DFT results

According to r²SCAN, C on Ca's site in CaF2 (Fm-3m) (remark: this charge state isn't settled) has a distance from the C atom to its nearest neighbour, F (charge -2) of 1.33 Å, a displacement of the C atom from the lattice site (charge -2) of 1.82 Å, a distance from the C atom to its nearest neighbour, F (charge -3) of 1.78 Å and a displacement of the C atom from the lattice site (charge -3) of 2.19 Å.